Computed values

3R-niobium disulfide, +0.75% shear, axes [0001] and [11-20] by PBE+D3(BJ) => density of states within about 0.2 eV of the Fermi level 0.858 states/eV per atom, mean Fermi velocity 2.493 10⁵ m/s, energy relative to the unstrained cell 0.042 meV/atom, shear stress 0.099 GPa
Cu2PdZr in P4/mmm by revTPSS => density of states within about 0.2 eV of the Fermi level 0.802 states/eV per atom, mean Fermi velocity 3.548 10⁵ m/s
RhRu4 in R-3m, on the lattice of RhCo4 by WC => density of states within about 0.2 eV of the Fermi level 0.827 states/eV per atom
PtCoSi2 in Pmc21, -1.2% uniaxial strain along [100] by PBE => density of states within about 0.2 eV of the Fermi level 0.261 states/eV per atom, energy relative to the unstrained cell 0.931 meV/atom, uniaxial stress, positive in tension -1.406 GPa